Calculated properties

crystal & symmetry & system & theory & remark & work function [eV] & experiment \\
\hline
tantalum carbide & - & (110)-cut slab, thickness ≈ 8 Å, Ti substituted for the outermost Ta & PW91 & - & 3.70 & - \\
Fe2SSe & P21/m & sheet, 1 layer & LDA & doubtful & 4.86 & - \\
HfMoN2 & P-6m2 & (11-20) surface, 8.9 Å film & LDA & - & 3.91 & - \\
PtNi$_2$ (001) & Immm & 7.7 Å thick layer & r²SCAN & - & 4.17 & - \\
tetragonal LaC2 & I4/mmm & (110) surface, 11.2 Å film & GGA-PBE & - & 2.41 & - \\
marcasite iron ditelluride (001) & Pnnm & 3.8 Å thick layer & GGA-PBEsol & - & 4.55 & - \\
LiMoC$_2$ (11$\bar{2}$0) & R$\bar{3}$m & 6.1 Å thick layer & LDA & - & 4.85 & - \\
face-centered cubic platinum (001) & - & 13.9 Å thick layer & rVV10 & - & 5.93 & Pt (Fm-3m): work function = 5.6 eV (before Cs adsorption) \\
ZrSnS$_2$TeSe & - & 2D form & GGA-PBE & doubtful & 5.56 & - \\
L10 NiCu & P4/mmm & (110) surface, 10.5 Å film & LDA & - & 5.24 & - \\
TiAl$_2$ (010) & Cmmm & 12.1 Å thick layer & LDA & - & 4.16 & - \\
KCu$_3$S$_2$ (100) & C2/m & 6.6 Å thick layer & LAK & - & 3.18 & - \\
ZrSnTe (100) & P4/nmm & 8.2 Å thick layer & GGA-PBEsol & - & 4.39 & - \\
PbBi (110) & P4/mmm & 12.5 Å thick layer & GGA-PBE & - & 3.84 & - \\
B2 AuZn (110) & - & 9.0 Å thick layer & GGA-PBE & - & 4.69 & - \\
CaZrSi$_2$ (010) & Amm2 & 8.2 Å thick layer & r²SCAN & - & 3.67 & - \\